Computed values

| Compound | Space group | System | Functional | Computed band gap [eV] |
|---|---|---|---|---|
| Mg2Zn3Se4Te | Imm2 | at 8 GPa | TPSSh | 2.47 |